Calculated properties

Q: What does DFT-r2SCAN give for substitutional Zr on the Hf site neighboring an interstitial Li atom in monoclinic HfO₂ [P2₁/c] (remark: some electrons of Zr_Hf–Li_i(0) may be the host's own; some electrons of Zr_Hf–Li_i(-1) may be the host's own)?
A: The (0/−) defect level above the top of the valence band is 4.55 eV.

Task: estimate the DFT-HSE06 result for a Bi self-interstitial in orthorhombic Bi₂Al₄O₉ [Pbam] (remark: further charges may be stable).
Answer: (3+/2+) defect level above the top of the valence band 2.40 eV, (3+/2+) defect level below the bottom of the conduction band 1.69 eV, (2+/+) defect level above the top of the valence band 2.69 eV and (2+/+) defect level below the bottom of the conduction band 1.41 eV

Q: What does DFT-r2SCAN give for the (001) facet of tetragonal Nb₂VO₆ [P4₂/mnm] (terminated by half a layer of VO₂ over NbO₂)?
A: The mean tensile surface stress (τ_11 + τ_22)/2 is 0.7 N/m.

Q: What does DFT-HSE06 give for the (010) surface of SrTiSi2O7 [Cmcm] (ending in Sr over 4 O, from the bulk band edges)?
A: The electron affinity (EA) is 1.09 eV.

Task: estimate the r2SCAN+rVV10 result for the (021) surface of C14H18O12S2Zn [P-1] (ending in O over 3 H, from the bulk band edges).
Answer: electron affinity (EA) 3.56 eV

Task: estimate the r2SCAN+rVV10 result for the (011) facet of orthorhombic Ba₃SnO [Imma] (terminated by half a layer of Ba over Ba₂Sn).
Answer: work function Φ 2.73 eV

Q: What does r2SCAN with HSE06 band edges give for a missing O atom in clinopyroxene ZnSiO₃ (8f site at (0.12, 0.09, 0.64)) (remark: further charges may be stable; From another starting structure this defect rearranged the whole cell, so a lower form exists, its energies are upper limits, and its levels may be wrong)?
A: The (2+/0) defect level above the top of the valence band is 3.13 eV and the (2+/0) defect level below the bottom of the conduction band is 2.41 eV.

Task: estimate the r2SCAN+rVV10 result for the (001) facet of orthorhombic Y₆PdTe₂ [Pnma] (terminated by Te over Y and Y).
Answer: outward displacement of the outermost Te atoms relative to the slab centre -0.08 Å

Q: What does DFT-r2SCAN give for the (201̄) facet of monoclinic K₂Zn₂Si₈O₁₉ [C2] (terminated by O over Zn and O, from the bulk band edges)?
A: The electron affinity (EA) is 2.99 eV.

Q: What does DFT-r2SCAN give for tetragonal YAu₂GaAl [P4/nmm]?
A: The ΔE_f is -0.74 eV per atom.

Task: estimate the DFT-r2SCAN result for the (010) facet of orthorhombic ZrSb [Cmcm] (terminated by Sb over 2 Sb).
Answer: mean tensile surface stress (τ_11 + τ_22)/2 1.9 N/m

Q: What does r2SCAN with HSE06 band edges give for substitutional N on the O site in monoclinic MgZn₇O₈ [Cm] (Wyckoff site 2a, x = 0.28, y = 0, z = 0.67)?
A: The zero-phonon line for hole capture in charge state -1 is 1.71 eV, the lattice reorganization energy λ (h⁺ capture, initial q = -1) is 0.45 eV, the average phonon energy ⟨ħω⟩ for hole trapping at a defect of charge -1 is 45 meV, the Huang–Rhys factor S (lower bound, hole capture, q = -1) is 10.1, the classical barrier ΔE_b for non-radiative hole capture in the -1 charge state is 0.88 eV and the emission peak energy for radiative hole capture in charge state -1 is 1.26 eV.

Task: estimate the r2SCAN with HSE06 band edges result for a missing O atom in monoclinic BaAs₂O₆ [C2/c] (8f site at (0.18, 0.38, 0.04), most favorable growth conditions for the defect) (remark: further charges may be stable).
Answer: midgap formation energy 1.53 eV

Q: What does DFT-r2SCAN give for a neutral missing vanadium atom in orthorhombic V₃B₄ [Immm] (Wyckoff 2a, (x, y, z) = (0, 0, 0), V-rich chemical potentials)?
A: The formation energy E_f is 3.58 eV.

Task: estimate the r2SCAN with HSE06 band edges result for substitutional N on the O site in YAB (YAl₃(BO₃)₄) [R32] (9e Wyckoff site, (x, y, z) = (0.41, 0, 0.5)) (remark: further charges may be stable).
Answer: (0/−) defect level above the top of the valence band 2.86 eV and (0/−) defect level below the bottom of the conduction band 4.51 eV

Q: What does DFT-r2SCAN give for the (101) facet of orthorhombic CaAg₂ [Imma] (terminated by 2 Ag over Ca)?
A: The work function Φ is 3.94 eV.

Q: What does DD-RSH-CAM give for substitutional Mg on the Al site in tetragonal AlPS₄ [P4̄2c]?
A: The (+/0) defect level above the top of the valence band is 0.91 eV, the (+/0) defect level below the bottom of the conduction band is 3.84 eV, the (0/−) defect level above the top of the valence band is 1.19 eV and the (0/−) defect level below the bottom of the conduction band is 3.55 eV.

Task: estimate the r2SCAN+rVV10 result for the (100) surface of K2PdCl4 [P4/mmm] (ending in half a plane of K over 2 Cl).
Answer: outward displacement of the outermost K atoms relative to the slab centre -0.44 Å

Q: What does DFT-HSE06 give for the (001) facet of triclinic C₅H₁₆Cl₂MgO₉P₂ [P1̄] (terminated by H over half a layer of H and H, from the bulk band edges)?
A: The VBM depth below vacuum is 7.24 eV.

Q: What does r2SCAN with HSE06 band edges give for a missing S atom in trigonal Hf₂N₂S [P3̄m1] (remark: further charges may be stable)?
A: The unpaired electron count at charge +2 is 0.00, the unpaired electron count at charge +1 is 1 and the unpaired electron count at charge 0 is 0.00.

Task: estimate the DFT-r2SCAN result for the (101) facet of tetragonal Lu₂MoO₆ [I4̄2m] (terminated by LuO over O).
Answer: surface energy σ 0.95 J/m^2

Q: What does r2SCAN with HSE06 band edges give for a missing Rh atom in monoclinic Sr₂RhSbO₆ [P2₁/c] (remark: further charges may be stable)?
A: The ZPL position for electron capture by a center of charge -2 is 1.29 eV, the structural relaxation energy after a defect of charge -2 captures an electron is 0.49 eV, the mean energy of the phonons coupled to electron capture by a center of charge -2 is 72 meV, the Huang–Rhys factor S (lower bound, electron capture, q = -2) is 6.8, the configuration-coordinate crossing-point barrier for electron capture by the -2 charge state is 0.32 eV and the emission peak energy for radiative electron capture in charge state -2 is 0.80 eV.

Q: What does DFT-r2SCAN give for the (101) surface of LiUN2 [I41/amd] (ending in Li over N)?
A: The calculated surface gap is 0.56 eV.

Task: estimate the DFT-HSE06 result for the (221) facet of orthorhombic LaCoB₃O₇ [Cmme] (terminated by 2 O over B, from the bulk band edges).
Answer: electron affinity (EA) 2.46 eV

Q: What does r2SCAN+rVV10 with HSE06 band edges give for a Cu-on-Th antisite defect in orthorhombic TlCuThSe₃ [Cmcm] (under the most favorable growth conditions for the defect) (remark: further charges may be stable)?
A: The formation energy (charge +3, Fermi level at VBM) is 2.33 eV, the formation energy (charge +1, Fermi level at VBM) is 1.86 eV, the formation energy (charge 0, Fermi level at VBM) is 2.11 eV, the formation energy (charge -1, Fermi level at VBM) is 2.33 eV, the formation energy (charge -2, Fermi level at VBM) is 3.12 eV and the formation energy (charge -3, Fermi level at VBM) is 3.97 eV.

Q: What does r2SCAN+rVV10 with HSE06 band edges give for an Ag-on-In antisite defect in tetragonal AgIn₂PSe₂ [I4̄m2] (remark: further charges may be stable)?
A: The (−/2−) defect level above the top of the valence band is 0.84 eV and the (−/2−) defect level below the bottom of the conduction band is 0.01 eV.

Task: estimate the PBE0 result for substitutional Hf on the Si site neighboring a missing Si atom in β-Si₃N₄ (remark: Hf_Si–v_Si(0) can rearrange into a lower defect; the host may rearrange around Hf_Si–v_Si(0); the host may rearrange around Hf_Si–v_Si(-1); Hf_Si–v_Si can rearrange into a lower defect).
Answer: (0/−) defect level above the top of the valence band 1.88 eV

Q: What does r2SCAN+rVV10 give for trigonal MgGa₂Br₂Cl₆ [P3̄] (remark: The exfoliation energy lies outside the usual range, so it may be wrong)?
A: The strain ε of the layer when freed from the bulk is -0.2 %, the centre-to-centre layer separation in the crystal is 10.58 Å and the minimum interatomic separation between neighbouring layers is 3.86 Å.

Task: estimate the DFT-HSE06 result for the (0001) facet of rhombohedral HgP₂ [R3m] (terminated by Hg over P, from the bulk band edges).
Answer: electron affinity (EA) 4.07 eV

Task: estimate the r2SCAN+rVV10 result for a neutral Mg vacancy in Mg3ZnSe4 [P-43m] (Mg-rich).
Answer: ΔM_net 0.0 μB

Task: estimate the r2SCAN with HSE06 band edges result for an Y self-interstitial in rhombohedral Y₂(CN₂)₃ [R3̄c] (assuming phase equilibrium with the bulk decomposition products).
Answer: midgap formation energy 1.45 eV

Task: estimate the DFT-r2SCAN result for the (011) surface of Ta4W3Fe [Pmmm] (ending in half a plane of TaFe over TaW).
Answer: mean surface excess energy per unit area 3.35 J/m^2 and mean tensile surface stress averaged over in-plane directions 2.5 N/m